Simulation summary

An O atom (bonded to 1 Ga and 2 Zn; 3.84 Å from the defect) at an O vacancy (charge +2; the missing O was bonded to 2 Ga and 1 Zn; nearest metals Ga at 1.7 Å, Ga at 2.3 Å, Zn at 2.5 Å, Ga at 3.4 Å and Zn at 3.7 Å) in amorphous InGaZnO_x (In/Ga/Zn molar ratio 2/3/1) was studied in HSE06 on r2SCAN geometries (remark: such values missed their lab check; a learned potential made the glass; includes a lasting rearrangement of the glass), where its nuclear quadrupole coupling constant C_Q of ¹⁷O equals 3.92 MHz.

An O atom (bonded to 3 Ga at 1.86 to 1.92 Å) (the lower in coupling of 2 such) in amorphous gallium-zinc oxide (5:1 Ga:Zn) (defect-free, quenched sample 3) was studied in r2SCAN with semicore states (remark: such values missed their lab check; a learned potential made the glass), where its nuclear quadrupole coupling constant C_Q of ¹⁷O equals 4.16 MHz.

An O atom (bonded to 2 Ga and 1 Zn; 3.02 Å from the defect) at an O vacancy with one H 4.1 Å away (charge -1; as H on metal; the missing O was bonded to 2 Ga and 1 Zn; the metals nearest to the vacant site are Zn at 1.3 Å, Ga at 1.4 Å, Ga at 2.5 Å, Ga at 3.3 Å and Ga at 3.7 Å) in amorphous gallium-zinc oxide (2:1 Ga:Zn) was studied in LAK on r2SCAN geometries (remark: such values missed their lab check; a learned potential made the glass; metals trap two of the electrons; includes a lasting rearrangement of the glass), where its nuclear quadrupole coupling constant C_Q of ¹⁷O equals 5.20 MHz.

An O atom (bonded to 1 In and 2 Ga at 1.98 to 2.05 Å) in amorphous In-Ga oxide (In:Ga = 2:1) (defect-free, quenched sample 8) was studied in LAK on r2SCAN geometries (remark: such values missed their lab check; a learned potential made the glass), where its nuclear quadrupole coupling constant C_Q of ¹⁷O equals 4.92 MHz.